Calculated properties

formula & symmetry & case & theory & remark & electron effective mass m* [m₀] \\
\hline
Mn$_4$Se$_3$Te & Pmm2 & - & DFT (r2SCAN) & doubtful & 0.66 \\
BaAlBO$_3$F$_2$ & P$\bar{6}$2c & -1.5% equibiaxial strain in (0001) & DFT (PBEsol) & - & 0.45 \\